Calculated properties

| Compound | Space group | Method | Remark | Mixing energy relative to In3GaN2As2 and Al3GaN2As2 in the Cmm2 structure [meV per atom] |
|---|---|---|---|---|
| AlIn2GaN2As2 | P2 | RPBE | doubtful: it includes the strain energy of another functional's geometry | 5.305 |